First-principles data

- wurtzite AlN in P63mc, Sc on Al's site next to a vacancy of N, charge 0, spin 1/2, about Cs symmetry, nucleus: N with 4 Al at 1.87 to 1.89 Å, 3.62 Å from the atom with the most spin, mean of 2 alike: DD-PBE0 on HSE06 geometries ¹⁴N Fermi contact hyperfine constant 19.9 MHz, ¹⁴N dipolar HFCC A_dip (A∥ = A_iso + 2A_dip) 2.33 MHz, ¹⁴N quadrupole coupling constant e²qQ/h -0.16 MHz, net unpaired spin inside the atomic Voronoi polyhedron 0.053 electrons